Calculated properties

With r²SCAN-L, we obtain for orthorhombic ordered AlTa0.5Nb0.5O4 (Immm) an average volume per atom of 10.4 Å³/atom.